{"formula": "pristine am-InGaZnO₄ surface", "case": "O atom (bonded to O, In and Zn of the surface) of adsorbed atomic O, areal coverage of 0.86 per square nanometer", "xc": "HSE06 ΔSCF on r2SCAN+rVV10 geometries", "remark": "its lab check passed, but had no case like this; one small patch, and a learned potential made the glass; a bond of the surface opens; less sure, as electrons probably drifted into a level that the hole pulls down", "EB(O 1s) (adsorbate-free surface E_vac = 0, calibrated to one experimental line) [eV]": 538.24, "ΔEB(O 1s) relative to the substrate line [eV]": 2.19}
{"formula": "gaseous TiCl4(NH3)⁻", "case": "doublet, anion of: amminetetrachlorotitanium", "xc": "ωB97X-D3(BJ)", "largest ∠Cl–Ti–N [°]": 177}
{"formula": "clean C(100)-(2×1) surface of diamond, with symmetric dimers, after uptake of 19.8 F atoms/nm²", "case": "reaction 1/2 F2(g) → F(surface), 1.01 nm² surface cell", "xc": "HSE06//r2SCAN+rVV10", "remark": "r2SCAN+rVV10 missed its lab check on metals; a rebuilt layer, which a real surface needn't reach; r2SCAN+rVV10's magnetism here may be an artefact; this coverage is unstable against its neighbours, or a lower structure was missed", "mean differential reaction energy over the range from zero to this coverage [eV]": -3.02, "coverage-averaged reaction energy, 15.8 nm⁻² → this coverage [eV]": -0.23}
{"formula": "aqueous hydrolysis of the silicon–nitrogen bond by H2O in silicon nitride modeled as the Si(OH)₃-NH₂ cluster", "case": "model with 4 extra explicit waters, reacting associatively in pure water", "xc": "DLPNO-CCSD(T)/CBS//B3LYP-D4 plus ωB97M-V/SMD solvation", "remark": "this method missed its lab check", "Gibbs free energy of association of the separated reactants into the reactant complex at 25 °C [kJ/mol]": 13.9, "G_rel of the Si–O bond-forming, H-transfer transition state TS1 (25 °C, zero at separated reactants) [kJ/mol]": 64.7, "Gibbs free energy of the first intermediate (adduct) relative to the separated reactants at 25 °C [kJ/mol]": 63.0, "Gibbs free energy of the second intermediate (adduct) relative to the separated reactants at 25 °C [kJ/mol]": -4.2, "G(TS3, Si-N breaking) − ΣG(isolated reactants) at 25 °C [kJ/mol]": 8.5, "relative Gibbs energy of the post-reaction complex (25 °C, separated reactants as zero) [kJ/mol]": -19.1}
{"formula": "Ir(C₂H₄) on Ir(111)", "xc": "rev-vdW-DF2", "minimum Ir-Ir bond length between adsorbate and surface [Å]": 2.45, "intra-adsorbate Ir–C bond length [Å]": 2.12, "intra-adsorbate C–H bond length [Å]": 1.09, "length of the C–C bond in the adsorbed state [Å]": 1.43}
{"formula": "bare Mo(110)", "case": "reaction AlHMe2 → AlMe2* + H* (dissociative adsorption), 1.12 nm² cell", "xc": "rev-vdW-DF2//r2SCAN+rVV10", "remark": "not checked against measurements", "pre-reaction adsorption energy, negative when bound [eV]": -2.56, "ΔE_rxn from the separated reactants to the product [eV]": -2.60}
{"formula": "pristine NiSi(010) in the Pnma setting with b as the smallest lattice parameter", "case": "Si atom (in Cl4Si2; bonded to 2 Cl and Si, and to Ni of the surface) of reacted Si2Cl6 (split into Cl4Si2 (on Ni and Si) and 2 × Cl (on Si)), areal coverage of 0.89 per square nanometer", "xc": "r2SCAN+rVV10", "remark": "the thin slab distorts; the surface is metastable, as it has a lower form; other products may be lower", "min. Si-Cl bond distance [Å]": 2.07, "maximum Si–Cl bond length [Å]": 2.13, "silicon–silicon bond length [Å]": 2.37, "bond length between adsorbate Si and surface Ni [Å]": 2.20, "height relative to the topmost heavy atom of the surface before adsorption [Å]": 2.1}
{"formula": "hexagonal La2O3", "sg": "P-3m1", "case": "interstitial Cu", "xc": "r2SCAN with HSE06 band edges", "remark": "a lower state may be missing; such peaks were too low in GaN", "peak photon energy emitted if hole capture by the -1 charge state is radiative [eV]": 2.78}
{"formula": "gas-phase reaction [Ba(OMe)2]2 → 2 Ba(OMe)2", "xc": "a collision-limit estimate on CCSD(T)//PBE0-D3(BJ)", "remark": "not checked against measurements", "log10 of the upper limit to the high-pressure-limit rate constant (s⁻¹) at 200 °C": -2.7, "log10 of the upper limit to the high-pressure-limit rate constant (s⁻¹) at 300 °C": 1.4, "log10 of the upper limit to the high-pressure-limit rate constant (s⁻¹) at 400 °C": 4.2}
{"formula": "polar orthorhombic (Pca21) ZrO2 with Y on 6.25% of the cation sites and compensating vacancies on 1.56% of the O sites", "case": "stress-free, one quasi-random Zr30Y2O63 cell, single domain, axis 1 the long one and 3 along the polarization as counted from fluorite", "xc": "r2SCAN+rVV10", "remark": "not checked against measurements", "elastic tensor component C44 [GPa]": 82, "elastic tensor component C55 [GPa]": 77, "elastic tensor component C66 [GPa]": 111}
{"formula": "porous OSG low-k dielectric (SiCOH) with Si:CH3 = 3:2 (represented by Si₂₇C₁₈O₄₅H₅₄)", "case": "reaction Si-O + HBr → Si-Br + H-O of one molecule with one Si-O bond, TS, one representative site with initial d(Si–O) = 1.62 Å and ∠Si–O–Si = 141°, attacked Si neighbors 4 O, leaving O neighbors 2 Si", "xc": "r2SCAN+rVV10", "remark": "the glass is a bond-switching model", "interatomic distance from the attacked Si center to the leaving-group O [Å]": 2.21, "separation between the Si under attack and the incoming molecule's Br [Å]": 2.41, "separation of the migrating hydrogen from the molecule-derived bromine [Å]": 2.16, "distance between the leaving O and the transferred H [Å]": 0.98}
{"formula": "rutile cell of 8 TiO₂ formula units in which germanium replaces 1 of the titanium atoms", "case": "epitaxial (001) film, 0% misfit strain, C2/m phase, ideal rutile frame with a ≤ b", "xc": "LDA", "remark": "not checked against measurements", "length of lattice vector a [Å]": 4.533, "lattice constant b [Å]": 4.533, "length of lattice vector c [Å]": 2.916, "cell volume per formula unit [Å³]": 29.95, "maximum deviation from 90° of the angles between lattice vectors [°]": 0.1}
{"formula": "gaseous Mo(NtBu)2(NH2)2⁻", "case": "doublet, anion of: diamidobis(tert-butylimido)molybdenum", "xc": "ωB97X-D3(BJ)", "Hirshfeld charge on Mo [e]": 0.66, "least positive Hirshfeld charge on one tert-butylimido ligand [e]": -0.54, "most positive Hirshfeld charge on one tert-butylimido ligand [e]": -0.49, "Hirshfeld charge on each NH2 ligand [e]": -0.32, "unpaired spin population on molybdenum from Hirshfeld analysis": 0.83, "lowest Hirshfeld spin population on one tert-butylimido ligand": 0.02}
{"formula": "the gas-phase reaction VCl3(OSiMe3) → VCl3 + OSiMe3", "xc": "ωB97M(2)//PBE0-D3(BJ)", "remark": "not checked against measurements", "bond-breaking enthalpy at 298 K [kJ/mol]": 414.9}
{"formula": "polar o-phase (Pca21) ZrO₂ (101) film with 8 layers of metal ions and vacuum on both sides", "case": "Ps along c, 2 × (OH⁻ on the + face, H⁺ on the − face) adsorbed per cell of area 37 Å²", "xc": "r2SCAN+rVV10", "remark": "not checked against measurements; it may have no barrier to the lower form; only metastable", "ECoN in cation layer 7 (numbered from the positive face of the polarization)": 6.2, "ECoN in cation layer 8 (numbered from the positive face of the polarization)": 5.2}
{"formula": "gas-phase reaction SeH(OiPr) → SeH(OH) + propene", "xc": "ωB97M-V//PBE0-D3(BJ)", "remark": "not checked against measurements", "one-step enthalpic barrier at 298 K [kJ/mol]": 237.9, "ΔG^‡ for one step at 298 K, 1 bar [kJ/mol]": 235, "ΔG^‡ for one step at 500 K, 1 bar [kJ/mol]": 234, "ΔG^‡ for one step at 700 K, 1 bar [kJ/mol]": 232}